{"compound": "Ga5AlP2NAs3", "space_group": "Pm", "method": "GFN1-xTB (tight binding)", "bulk modulus [GPa]": 66}